DFT results

- gaseous Sc(OMe)2, name: dimethoxoscandium: ωB97M-V without VV10//ωB97X-D3(BJ) dipole moment 0.09 D
- interstitial C near the SiO₂/4H-SiC interfaces on both polar faces, C-face (0001̄) 4H-SiC/a-SiO₂ interface 2, 0.9 Å into the SiO₂, 2 O + 1 Si bonds when charged +1, 2 O + 2 Si bonds when charged -2: HSE06 hybrid DFT (remark: one site in one model; shallow levels aren't counted; includes a wider rearrangement of the stack) stable charge state across the 4H-SiC band gap 0.00 e